First-principles data

Task: estimate the r2SCAN+U+rVV10 result for Ni2(TeO3)Cl2 [P21/m].
Answer: largest spin moment within a sphere 1.67 μB and best other order less best altermagnet -17 meV per magnetic atom

Q: What does r2SCAN give for FeNi2CuN [#123]?
A: The net moment is 0.00 μB/atom.

Task: estimate the r2SCAN result for Ti6PdSn [#200].
Answer: states at Fermi level with spin-orbit coupling 0.99 per eV per atom

Task: estimate the r2SCAN result for LaIrIn5 [#123].
Answer: mean Bader basin volume (La) 22.9 Å³, mean Bader basin volume (Ir) 25.2 Å³ and mean Bader basin volume (In) 24.3 Å³

Task: estimate the r2SCAN result for Co5Ni4Ir [P1].
Answer: elastic constant (C24) -22.4 GPa, elastic constant (C25) 6.2 GPa, elastic constant (C26) -0.6 GPa, elastic constant (C34) -1.6 GPa, elastic constant (C35) 8.3 GPa and elastic constant (C36) -1.3 GPa

Task: estimate the r2SCAN result for La3Mg2Sb3O14 [#166].
Answer: hole mass (in the ab plane) 3.8 m_e and hole mass (along c) 3.4 m_e

Q: What does r2SCAN give for Ca3PbH2 [#63]?
A: The bulk over shear modulus is 1.38, the longitudinal sound speed is 4.20 km/s, the transverse sound speed is 2.55 km/s, the mean sound speed is 2.82 km/s, the Debye temperature is 298 K and the minimum lattice thermal conductivity is 0.65 W/(m K).

Task: estimate the r2SCAN result for Sr2Pd3As5 [#72].
Answer: field gradient Vzz (Sr) 3.09 ×10²¹ V/m², field gradient's asymmetry (Sr) 0.76, quadrupole coupling size (Sr) 22.8 MHz and highest NQR line (Sr) 3.61 MHz

Q: What does r2SCAN+rVV10 give for TlScP2S6 [#43]?
A: The field gradient Vzz (P) is 0.21 ×10²¹ V/m² and the field gradient's asymmetry (P) is 0.15.

Task: estimate the r2SCAN+rVV10 result for TaI4 [#12].
Answer: volume 36.1 Å³/atom

Q: What does r2SCAN give for Sr2PdInO6 [#14]?
A: The field gradient Vzz (Sr) is -4.58 ×10²¹ V/m², the field gradient's asymmetry (Sr) is 0.56, the quadrupole coupling size (Sr) is 33.8 MHz, the highest NQR line (Sr) is 5.49 MHz, the field gradient Vzz (In) is 0.98 ×10²¹ V/m² and the field gradient's asymmetry (In) is 0.74.

Q: What does r2SCAN give for In2CrTeO8 [#65]?
A: The mean electron mass is 18.00 m_e.

Q: What does r2SCAN+rVV10 give for KGeBr3 [P21/m]?
A: The nearest neighbours (Ge–Br) is 2.49 Å and the nearest neighbours (K–Br) is 3.33 Å.

Task: estimate the r2SCAN result for La4Al [#87].
Answer: states at the Fermi level 1.09 per eV per atom

Q: What does r2SCAN give for Sr2GaRuO6 [#225]?
A: The gap slope with pressure is -7.1 meV/GPa, the calculated gap slope with log volume is 1.28 eV, the calculated least direct gap slope with log volume is 0.75 eV, the log moment slope with log volume is 0.16 and the hydrostatic bulk modulus is 179 GPa.

Task: estimate the r2SCAN result for CrAl5 [#167].
Answer: permittivity at 633 nm (ε1) 9.7 and permittivity at 633 nm (ε2) 40

Q: What does r2SCAN give for Ca2PdCu3P4 [#115]?
A: The unscreened plasma energy of free electrons is 4.24 eV, the least unscreened plasma energy over polarisations is 3.31 eV, the lowest plasmon is 16.77 eV, the plasmonic quality −ε1/ε2 at 633 nm is 0.24, the sunlight absorbed by an opaque piece is 43 % and the daylight through a 10 nm film is 55 %.

Q: What does r2SCAN give for Li2SrAg2Sb2 [#166]?
A: The states at the Fermi level per eV per atom of its element (Sr 4d) is 0.13, the states at the Fermi level per eV per atom of its element (Ag 4d) is 0.014, the states at the Fermi level per eV per atom of its element (Sb 5s) is 0.003 and the states at the Fermi level per eV per atom of its element (Sb 5p) is 0.089.

Task: estimate the r2SCAN+U result for V4OF11 [#1].
Answer: net moment 0.44 μB/atom

Task: estimate the r2SCAN result for La3YAu4 [#123].
Answer: electrons per atom (filled shells, La 5d) 2.2, band centre from the Fermi level (filled shells, La 5d) -2.36 eV, electrons per atom (filled shells, La 4f) 0.2, band centre from the Fermi level (filled shells, La 4f) -1.99 eV, electrons per atom (filled shells, Y 4d) 2.0 and band centre from the Fermi level (filled shells, Y 4d) -2.65 eV

Task: estimate the r2SCAN+rVV10 shifted to the HSE06 gap result for Cs2Bi2ZnS5 [#62].
Answer: calculated onset above band gap 0.11 eV, onset of direct absorption at 10 per μm 3.17 eV, direct absorption at 589 nm 0.00 per μm and efficiency of an ideal solar cell 0.5 μm thick by direct absorption 11.8 %

Task: estimate the r2SCAN result for Ca11Pd4In9 [#65].
Answer: field gradient Vzz (Pd) 11.9 ×10²¹ V/m², field gradient's asymmetry (Pd) 0.32, quadrupole coupling size (Pd) 189 MHz and highest NQR line (Pd) 55.8 MHz

Q: What does HSE06 give for TlCe2CuS4 [#63]?
A: The calculated band gap is 1.86 eV.

Task: estimate the r2SCAN result for Ba5Ca [#12].
Answer: shear modulus 5.4 GPa, Young's modulus 13.5 GPa, Poisson ratio 0.26, density 3.18 g/cm³, hydrostatic bulk modulus 9.2 GPa and universal anisotropy index 2.8